Calculated properties

Q: What does r2SCAN+U give for monoclinic CuNOF₄ (space group Cc)?
A: The cell volume per atom is 12 Å^3/atom.

Q: What does DFT (r2SCAN) give for BaSnMoO6 (space group Pc)?
A: The cell volume per atom is 16 Å^3/atom.

Task: estimate the r2SCAN+rVV10 result for triclinic CoFeC₂N₆H₁₂S₄ (space group P1).
Answer: cell volume per atom 12 Å^3/atom

Task: estimate the r2SCAN+rVV10 result for monoclinic intermetallic Mg₂CrBi (space group P2/m).
Answer: cell volume per atom 23 Å^3/atom

Task: estimate the DFT (r2SCAN) result for triclinic Cu₂PdGeO₅ (space group P1̄).
Answer: cell volume per atom 11 Å^3/atom

Q: What does DFT (r2SCAN) give for cubic ruthenium germanide (Ru₃Ge₇) (space group Im3̄m)?
A: The cell volume per atom is 16 Å^3/atom.

Task: estimate the r2SCAN+rVV10 result for orthorhombic MgIrAs₂Se₆ (space group Pca2₁).
Answer: cell volume per atom 21 Å^3/atom

Task: estimate the r2SCAN+rVV10 result for cubic lead fluoride (PbF₃) (space group Fm3̄m).
Answer: cell volume per atom 12 Å^3/atom